Ti6Ge2N9 in R-3m | r²SCAN | formation energy from the elements -1.4 eV atom⁻¹
rhombohedral Sn₂GeAs₂ in R3̄m | r²SCAN | rms electron velocity at the Fermi level 9.55 10⁵ m/s | ω_p,a 4.92 eV | plasma frequency for light polarized along b 4.92 eV | plasma frequency along the c axis 5.93 eV
orthorhombic BaGeSi in Pnma | r²SCAN | B_0 33 GPa
orthorhombic BiInS₃ in Pnma, carriers: electrons | HSE06 | smallest vertical energy difference, up to 5 eV, between the electron band and the next band near the conduction band edge in HSE06 0.45 eV | limited conduction-band DOS effective mass from HSE06 0.62 mₑ
tetragonal Mn₂Co in I4/mmm | r²SCAN | site magnetic moment (max.) 3.40 μB | saturation magnetisation μ_0M_s 0.00 T | absolute value of the spin polarization at E_F 0.00 % | lowest energy among non-FM spin configurations, referenced to FM -182.9 meV per magnetic atom
cubic Ca₂Pd₆Be in Fm3̄m | r²SCAN | B_0 113 GPa
monoclinic BaPbLa₂Ga₂O₈ in P2₁ | Slack's formula on r2SCAN's elastic constants | Slack-model lattice thermal conductivity κ_L at 300 K 2.4 W m-1 K-1
orthorhombic Zn₂WMo₂O₈ in Cmc2₁, temperature: 300 | HSE06 | component of the lattice thermal conductivity tensor along c at 300 K (DFT-HSE06, BTE) 6.23 W m-1 K-1
tetragonal Ac₂SnO in P4/nmm | r2SCAN+rVV10 | mean atomic volume 29 A^3/atom
Hf2Ti3NbN6 in P4/mmm | r²SCAN | magnetic moment per atom 0.0 μB/atom
monoclinic Cs₄Al₂O₄(O₂) in C2 | r2SCAN0 | calculated smallest valence-to-conduction band separation at the same k-point 4.35 eV | calculated density 4.45 g cm⁻³ | energy relative to competing phases 49 meV atom⁻¹
monoclinic mercury sulfide in C2/c, temperature: 300 | r2SCAN+rVV10 | maximum directional lattice thermal conductivity at 300 K from the Boltzmann transport equation with r2SCAN 1.50 W m-1 K-1 | average lattice thermal conductivity κ_L at 300 K without isotope scattering (Boltzmann transport equation, r2SCAN) 1.12 W m-1 K-1 | Γ_4ph/Γ_total of heat-carrying phonons at 300 K (r2SCAN, BTE) 20.6 % | phonon MFP at 50% of cumulative κ_L at 300 K from the Boltzmann transport equation with r2SCAN 10.2 nm | lattice thermal conductivity along the a axis at 300 K from the Boltzmann transport equation with r2SCAN 1.09 W m-1 K-1 | lattice thermal conductivity along the b axis at 300 K (BTE, r2SCAN) 0.85 W m-1 K-1